Calculated properties

AgCa2Mg [P4/mmm] | DFT (r2SCAN) | average Ca Bader charge: 1.27 e | average Mg Bader charge: -0.92 e | average Ag Bader charge: -1.61 e
Nb6CS2 [P21/c] | DFT (r2SCAN) | average Nb Bader charge: 0.84 e | average C Bader charge: -1.82 e | average S Bader charge: -1.62 e
Cl3NPr4S3 [P6_3mc] | DFT (r2SCAN) | average Pr Bader charge: 2.02 e | average N Bader charge: -1.72 e | average S Bader charge: -1.32 e | average Cl Bader charge: -0.80 e
ScZr3Al8 [P3m1] | DFT (r2SCAN) | average Sc Bader charge: 1.37 e | average Zr Bader charge: 0.96 e | average Al Bader charge: -0.53 e
Ca3Ag2Sn [P-3m1] | DFT (r2SCAN) | average Ca Bader charge: 1.34 e | average Ag Bader charge: -1.14 e | average Sn Bader charge: -1.75 e
C2H5Cd2N5O8S2 [P-1] | r2SCAN+rVV10 | average Cd Bader charge: 1.43 e | average C Bader charge: 1.70 e | average O Bader charge: -1.41 e | average N Bader charge: -1.12 e | average H Bader charge: 0.49 e | average S Bader charge: 4.07 e
K5GaI6 [C2/m] | r2SCAN+rVV10 | average K Bader charge: 0.82 e | average Ga Bader charge: 0.59 e | average I Bader charge: -0.78 e
In5Ti2Zr [I4/mmm] | DFT (r2SCAN) | average Zr Bader charge: 1.16 e | average Ti Bader charge: 0.85 e | average In Bader charge: -0.57 e
Tl2O3 [R-3c] | DFT (r2SCAN) | average Tl Bader charge: 1.60 e | average O Bader charge: -1.07 e
MnPt5 [Cmmm] | DFT (r2SCAN) | average Mn Bader charge: 1.13 e | average Pt Bader charge: -0.23 e
PSeSn4Te2 [P2/m] | r2SCAN+rVV10 | average Sn Bader charge: 0.78 e | average P Bader charge: -0.96 e | average Te Bader charge: -0.65 e | average Se Bader charge: -0.87 e
Mn3Co [P4/mmm] | DFT (r2SCAN) | average Mn Bader charge: 0.18 e | average Co Bader charge: -0.55 e
C3H5N3O5Sr [Ima2] | r2SCAN+rVV10 | average Sr Bader charge: 1.70 e | average C Bader charge: 1.91 e | average O Bader charge: -1.29 e | average N Bader charge: -1.34 e | average H Bader charge: 0.60 e
Au11PtSr [C2/m] | DFT (r2SCAN) | average Sr Bader charge: 1.53 e | average Pt Bader charge: -0.22 e | average Au Bader charge: -0.12 e
Ca3S8Sc3Zn [R-3m] | DFT (r2SCAN) | average Ca Bader charge: 1.49 e | average Zn Bader charge: 1.03 e | average Sc Bader charge: 1.83 e | average S Bader charge: -1.37 e
Nb5PtRh4 [P4/mmm] | DFT (r2SCAN) | average Nb Bader charge: 1.05 e | average Rh Bader charge: -1.03 e | average Pt Bader charge: -1.12 e